Calculated properties

[TASK] an O vacancy near the interface of amorphous SiO2 on amorphous InGaZnO4 (model 2), 1.8 Å into the amorphous SiO2 from interface 2 (remark: one site in one model; the same calculation in HSE06 missed its lab check): trap energy E_T − E_V for the +2/0 transition, with respect to the a-InGaZnO4 valence band = 1.84 eV